DFT results

Crystal  Symmetry  Functional  Remark  Result
Al2Si2S3O3  #1  AM05  -  direction-averaged hole mass mh (harmonic mean) 1.169 m_e
Cd6SeTe5  Pmm2  r2SCAN meta-GGA  without LO-TO splitting  highest optical phonon frequency at Γ 177 cm-1